DFT results

r2SCAN gives Mn substituting for Si at the coincidence interface of tetragonal MoSi2(110) with O-terminated α-quartz SiO2(0001) (substituting on the most open Si site, one solute atom per 1.59 nm², matched at 9:7 surface cells, rotated by 19°, SiO2 strained by 4.4% and 4%) (remark: not checked against measurements; an idealized interface, with no sites tried inside the SiO2; the partner has distorted) an impurity segregation energy with respect to a substitutional lattice site in bulk MoSi2 (negative if bound) of -0.37 eV.